{"formula": "clean Pt(111)", "case": "reaction MoCl5 → MoCl5* (between the inhibitors) at a full inhibitor layer of trimethoxy(propyl)silane (bound by Si(nPr)(OMe)3 → SiC6H15O3* + ½ H2; 1.8 per nm²), 1.67 nm² cell", "xc": "optB88-vdW//r2SCAN+rVV10", "remark": "not checked against measurements; the inhibitors move aside, over an unknown barrier; the top may be a constrained point on the way into the layer", "ΔE‡ relative to the separated reactants [eV]": -0.90}
{"formula": "amorphous Al2O3 with 7.2 OH per 100 Å² of surface", "case": "reaction MoCl5 → MoCl4* + Cl* at a full inhibitor layer of butanoic acid (bound by nPrCOOH + OH* → C4H7O2* + H2O; 4.5 per nm²), 1.11 nm² cell", "xc": "r2SCAN+rVV10", "remark": "not checked against measurements; from a constrained structure, not a true saddle; one patch of a glass that a learned potential made; the slab has a lower form", "ΔE‡ relative to the separated reactants [eV]": 2.47, "activation barrier from the adsorbed state [eV]": 3.04, "ΔE_TS = E_TS(with inhibitor) − E_TS(without inhibitor), best site on each surface [eV]": 4.24}
{"formula": "a-TiO2", "case": "reaction Ti-O + H2O → Ti-OH + H-O of one molecule with one Ti-O bond, mean over 3 typical bonds", "xc": "PBE0-D3(BJ) on r2SCAN+rVV10 geometries", "remark": "barely checked against measurements; a learned potential made the glass; probably about 0.2 eV too low, to judge by coupled cluster on molecules; the search is unsure in glasses with a metal; at some sites the attacked bond doesn't fully break; at some sites a higher saddle may lie on the way", "E(TS) − E(free molecule) − E(empty glass) [eV]": 1.21}
{"formula": "amorphous silicon nitride with excess silicon and 13 at.% incorporated H (SiN:H, simulated as Si52N56H16)", "case": "reaction Si-Si + H2O → Si-OH + H-Si of one molecule with one Si-Si bond, at one 2.6 Å bond picked for a low transition state, with the attacked Si bonded to 2 N and 2 Si, and the leaving Si to 1 N and 3 Si at angles of 109°, 112° and 126° to the bond", "xc": "rev-vdW-DF2 on r2SCAN+rVV10 geometries", "remark": "barely checked against measurements; the glass is a bond-switching model; probably about 0.2 eV too low, to judge by coupled cluster on molecules", "E(TS) − E(free molecule) − E(empty glass) [eV]": 0.29, "activation energy E_a from the lowest-energy pre-reaction state at the bond [eV]": 0.96}
{"formula": "amorphous SiO2 with 4.1 OH per 100 Å² of surface", "case": "reaction O-H* + Ru(acac)2(CO)2 → O-Ru(acac)(CO)2* + Hacac (Ru(acac)2(CO)2 = bis(acetylacetonato)dicarbonylruthenium) at a full inhibitor layer of acetic acid (bound by AcOH + OH* → C2H3O2* + H2O; 3.4 per nm²), less one molecule per cell,, 1.45 nm² cell", "xc": "rev-vdW-DF2//r2SCAN+rVV10", "remark": "not checked against measurements; one patch of a glass that a learned potential made; the slab has a lower form", "ΔE‡ relative to the separated reactants [eV]": 0.57, "activation barrier from the adsorbed state [eV]": 1.47, "ΔE_TS = E_TS(with inhibitor) − E_TS(without inhibitor), best site on each surface [eV]": 0.70, "E(adsorbed products) − E(separated reactants) [eV]": -0.16, "energy of the separated products relative to the separated reactants [eV]": 0.72}
{"formula": "amorphous Si3N4 film surface with NH2 and NH site densities of 4.3 and 4.3 nm⁻², respectively", "case": "reaction Mo(CO)6 → MoC6O6(NH2)* (in which the surface's Si-N bond parts, with what it took from the surface in brackets) at a full inhibitor layer of butyltrihydroxysilane (bound by Si(nBu)(OH)3 + NH2* → SiC4H11O3* + NH3; 3.4 per nm²), less one molecule per cell,, 1.16 nm² cell", "xc": "optB88-vdW//r2SCAN+rVV10", "remark": "not checked against measurements; its edge-sharing tetrahedra may be unusually reactive; one patch of a glass that a learned potential made; the reference layer relaxed to a lower form; the slab has a lower form", "ΔE‡ relative to the separated reactants [eV]": 1.12, "activation barrier from the adsorbed state [eV]": 2.23, "ΔE_TS = E_TS(with inhibitor) − E_TS(without inhibitor), best site on each surface [eV]": 0.21, "E(adsorbed products) − E(separated reactants) [eV]": 0.18}
{"formula": "porous low-k organosilicate glass (SiCOH) with two methyl groups per three Si atoms (simulated as Si27C18O45H54)", "case": "reaction Si-O + HF → Si-F + H-O of one molecule with one Si-O bond, at one 1.64 Å bond picked for a low transition state, with the attacked Si bonded to 3 O and 1 C, and the leaving O to 2 Si at an angle of 128° to the bond", "xc": "r2SCAN on r2SCAN+rVV10 geometries", "remark": "barely checked against measurements; the glass is a bond-switching model; probably about 0.2 eV too low, to judge by coupled cluster on molecules", "E(TS) − E(free molecule) − E(empty glass) [eV]": 0.75, "activation energy E_a from the lowest-energy pre-reaction state at the bond [eV]": 1.03}
{"formula": "bare Ru(0001)", "case": "reaction Ta(NMe2)5 → C10H29N5Ta* + H* (by C-H scission; Ta(NMe2)5 = pentakis(dimethylamido)tantalum) at a full inhibitor layer of acetylacetone (enol) (bound by Hacac → C5H7O2* + ½ H2; 2.5 per nm²), less one molecule per cell,, 1.57 nm² cell", "xc": "optB88-vdW//r2SCAN+rVV10", "remark": "not checked against measurements", "ΔE‡ relative to the separated reactants [eV]": -0.27, "activation barrier from the adsorbed state [eV]": 1.00, "ΔE_TS = E_TS(with inhibitor) − E_TS(without inhibitor), best site on each surface [eV]": 1.04}